Computed values

formula & space group & case & theory & remark & result \\
\hline
L12 YPd3 & - & neutral yttrium vacancy, cell size N_atoms = 32 & DFT (PBEsol) & - & density of electronic states g(E) within roughly 0.4 eV on either side of the Fermi level 0.804 states/eV per atom \\
Ag5In & R3m, rhombohedral & mercury substitutional on indium, 1-in-4 replacement & r2SCAN meta-GGA & doubtful & density of electronic states g(E) within roughly 0.4 eV on either side of the Fermi level 0.266 states/eV per atom \\
Y6PAs5 & C2/m, monoclinic & - & OFR2 & - & density of electronic states g(E) within roughly 0.4 eV on either side of the Fermi level 0.094 states/eV per atom \\
Fe2Pt9Zn & P4/mmm, tetragonal & - & DFT (PBEsol) & - & density of electronic states g(E) within roughly 0.4 eV on either side of the Fermi level 0.906 states/eV per atom; spin polarisation of the electronic states near the Fermi level -21.05 %; maximum local spin moment 3.250 μ_B \\